{"compound": "amorphous Al2O3 on bixbyite In2O3(001)", "system": "O atom (bonded to 4 In at 2.11 to 2.26 Å; 2.4 Å into the bixbyite In2O3 from the interface) in a stack", "method": "r2SCAN ΔSCF on HSE06 geometries", "remark": "atoms' shifts narrowly missed their lab check; one small model of the interface", "core-level O 1s binding-energy shift (relative to the mean line inside the bixbyite In2O3) [eV]": 0.03}
{"compound": "β-Si3N4(0001) with surface densities of 6.0 NH2/nm² and 6.0 NH/nm²", "system": "etch step (*N)2(*NH)Si(NH2) + HF(g) → (*N)(*NH)SiF(NH2) + *NH (HF breaking the Si-N back bond (to *N)), 1.50 nm² surface cell", "method": "r2SCAN+rVV10", "remark": "not checked against measurements", "adsorption energy before reaction (negative if bound) [eV]": -0.80}
{"compound": "α-alumina", "system": "defect pair of an oxygen-site vacancy and a nitrogen-on-oxygen substitution, 0 charge state, S = 1/2, symmetry close to C1", "method": "DD-PBE0 on HSE06 geometries", "summed spin population Σρ(Al) [electrons]": 0.67, "summed spin population Σρ(N) [electrons]": 0.06, "summed spin population Σρ(O) [electrons]": 0.27}
{"compound": "gas-phase ion-pair formation e⁻ + MeCpH → C5H5⁺ (SMILES [C]1=CC=CC1) + CH3⁻ + e⁻", "system": "parent molecule: 1-methylcyclopentadiene", "method": "B2GP-PLYP-D3(BJ)//ωB97X-D3(BJ)", "remark": "not checked against measurements; a ground state's spin is unsure", "0 K thermochemical threshold energy [eV]": 12.88}
{"compound": "the Σ53 (6-41)[11-2] symmetric tilt grain boundary in fcc Cu", "method": "RPBE", "remark": "the same calculation in r2SCAN missed its lab check; may depend on the cell's size", "γ_GB [J/m^2]": 0.632}
{"compound": "Si–N bond cleavage by F⁻ in the silicon nitride cluster model Si(NH2)3-NHSiH3 in aqueous solution", "system": "1 M etchant, 3 more waters treated explicitly, associative channel", "method": "LC-ωPBE-D3(BJ)/SMD//B3LYP-D4", "remark": "this method missed its lab check; the change with temperature is unreliable; ωB97M-V's Si-N barriers are far below those from measured etch rates", "log10 of the pseudo-first-order Eyring rate constant per bond in s⁻¹ at 80 °C and 1 mol/L etchant": -2.7}
{"compound": "a free-standing (001) film of 4 cation layers cut from α-PbO2-type (Pbcn) TiO2", "system": "indexed on a 4.5 × 5.5 × 4.9 Å cell, bare", "method": "r2SCAN+rVV10", "remark": "not checked against measurements", "layer-resolved ECoN averaged over both slab faces, cation layer 1 from the surface": 4.2, "layer-resolved ECoN averaged over both slab faces, cation layer 2 from the surface": 5.4}
{"compound": "the gas-phase dissociation HfCp(NH2)2 → HfCp(NH2) + NH2", "method": "PBE0-D3(BJ)//ωB97X-D3(BJ)", "remark": "not checked against measurements", "bond dissociation energy D_0 [eV]": 4.39}
{"compound": "the gas-phase dissociative electron attachment e⁻ + GeClI → GeCl + I⁻", "method": "ωB97M-V//ωB97X-D3(BJ)", "remark": "not checked against measurements", "0 K thermochemical threshold energy [eV]": -0.28}
{"compound": "4H-silicon carbide", "space_group": "P6_3mc", "system": "defect pair of a carbon-site vacancy and a germanium-on-silicon substitution, 4H polytype, charge -1, spin 1/2, on the hexagonal site of C and the hexagonal site of Si, about C1 symmetry, nucleus: C with 4 Si at 1.88 to 1.91 Å, 1.91 Å from the atom with the most spin", "method": "DD-PBE0 on HSE06 geometries", "A_iso(¹³C) [MHz]": 45.7, "dipolar ¹³C hyperfine coupling constant T (A∥ = a_iso + 2T) [MHz]": 4.71, "spin density integrated over the atom's Voronoi cell [electrons]": 0.059}
{"compound": "polar Pca2₁ phase of ZrO2 with 9.38 cat.% Pb and compensating vacancies on 4.69% of O sites", "system": "0 GPa, one Zr29Pb3O61 quasirandom supercell, spatially uniform +P to −P switching, cross-plane oxygen motion through Pbcm", "method": "DFT (LDA)", "remark": "the same calculation in r2SCAN+rVV10 missed its lab check; real films switch at far lower fields", "E_c (intrinsic, max. path slope, forward) [MV/cm]": 12.6, "homogeneous-switching coercive field from the path's steepest slope, backward [MV/cm]": 14.0}
{"compound": "interstitial O in a non-crystalline In-Ga-Zn mixed oxide (In:Ga:Zn = 1:2:1 by moles of metal)", "system": "at a site where it rests at charge 0 as a peroxide ion, with O bonded to Zn at 2.04 Å, Zn at 2.04 Å, Zn at 2.05 Å, and O bonded to Ga at 2.01 Å, In at 2.20 Å", "method": "DFT-r2SCAN", "remark": "a learned potential made the glass; not checked against measurements, and a related check on crystals missed; a single hole may be bound too weakly; one site in one model; includes a lasting rearrangement of the glass", "effective two-electron correlation energy (U_eff) [eV]": -0.51}
{"compound": "cubic Y2O3", "space_group": "Ia-3", "system": "vacancy of O, charge -1, spin 1/2, about C1 symmetry, nucleus: Y with 5 O at 2.23 to 2.33 Å, 3.55 Å from the atom with the most spin", "method": "DD-PBE0 on HSE06 geometries", "remark": "hardly checked against measurements for such a metal; the orbital term is left out, and may be large; the isotropic part lacks core polarization", "isotropic HFCC of ⁸⁹Y [MHz]": 16.2, "Y-89 axial HFCC b (A∥ = a_iso + 2b) [MHz]": 1.81}
{"compound": "pristine NiSi(010) in the Pnma setting with b as the smallest lattice parameter", "system": "surface Si atom (bonded to 4 Ni, and to O of the adsorbate; level with the adsorbate-free surface's top heavy atom) beside reacted N2O (split into N2 (on Ni) and O (on Si)), adsorbate coverage of 0.89 per nm²", "method": "RPBE ΔSCF on r2SCAN+rVV10 geometries", "remark": "its lab check passed, but had no case like this; the thin slab distorts; the surface is metastable, as it has a lower form; other products may be lower", "Fermi-referenced Si 2p3/2 XPS binding energy calibrated to a single measured peak [eV]": 100.00, "ΔBE(Si 2p3/2) vs. the substrate peak [eV]": 0.32}
{"compound": "Si(001)-(2×1):H surface with SB steps of the rebonded type, bare only at the reaction site", "system": "reaction B(CH3)3(g) → B(CH3)2* + CH3* (dissociative adsorption) at two neighbouring rebonded atoms at a step's foot (bare Si and bare Si), 4.73 nm² surface cell", "method": "r2SCAN+rVV10", "remark": "not checked against measurements", "adsorption energy before reaction (negative if bound) [eV]": -0.61, "energy change on going from the separated reactants to the product [eV]": -2.32}
{"compound": "neutral B atom interacting with a neutral Ge atom in vacuum", "system": "B → Ge (at rest), vs. E_lab, classical scattering on the repulsive part of V(r), lowest state found", "method": "scalar-relativistic r2SCAN", "remark": "not checked against measurements", "nuclear stopping cross section at 115 eV [eV Å²]": 53.4, "nuclear stopping cross section at 345 eV [eV Å²]": 85.8, "nuclear stopping cross section at 1149 eV [eV Å²]": 130, "nuclear stopping cross section at 3447 eV [eV Å²]": 155}